First-principles data

CoSe (R3m)
functional: DFT (PBEsol)
bulk modulus: 134 GPa

Ni9PtW2 (I4/mmm)
functional: DFT (r2SCAN)
bulk modulus: 254 GPa